Calculated properties

GGA-PBEsol run on orthorhombic Mg1 Te2 Zn1 (space group Pmn21) finished: volume = 30.6 Å³ per atom
PBE+D3(BJ) run on simple cubic Sb finished: c44 = 9.86 GPa
DFT-LDA run on trigonal Fe2 Mn1 (space group P-3m1), -4.5% biaxial strain in the (0001) plane (remark: without LO-TO splitting) finished: highest optical phonon frequency at Γ = 295 cm^-1
GGA-PBE run on AgRu (space group P-6m2) finished: DOS within ~0.4 eV of EF = 1.326 states/eV per atom
GGA-PBE run on hexagonal ZnTe (space group P63mc) (remark: doubtful) finished: ε(0) = 11.6 [experiment: ZnTe (F-43m): static permittivity = 10.1 (300 K)]
rigid-ion Morse (force field) run on orthorhombic Ge1 O4 Sn1 (space group Cmmm), +1.5% uniaxial strain along [100] finished: strain energy = 2.723 meV/atom, applied uniaxial stress (σ > 0 for tension) = 5.404 GPa
DFT-LDA run on monoclinic Fe1 K1 Se2 (space group C2/c), +0.75% biaxial strain in the (001) plane (remark: doubtful) finished: electron effective mass = 2.43 m0
PBE+D3(BJ) run on monoclinic Mo4 S5 Se3 (space group Cm), -2.4% biaxial strain in the (100) plane (remark: doubtful) finished: electron effective mass = 0.47 m0
PBE+U run on triclinic Cs6 Ge2 Mn1 O8 (space group P-1) finished: unit-cell edge length a = 7.096 angstrom, cell length b = 7.486 angstrom, lattice parameter c = 8.423 angstrom
PET-OMat-S (machine-learned potential) run on trigonal S1 Zn1 (space group P3m1) finished: ΔHf = -0.82 eV/atom [experiment: S1 Zn1 (phase not stated): formation enthalpy = -206 kJ/mol (298 K)]
PET-OMAD-S (machine-learned potential) run on trigonal Ag1 La1 O1 S1 (space group P3m1), +1.2% uniaxial strain along [1-100] finished: strain energy = 0.572 meV/atom, applied uniaxial stress (σ > 0 for tension) = 0.657 GPa
GGA-PBE run on PbSnO3 (space group Amm2) finished: ΔHf = -1.24 eV/atom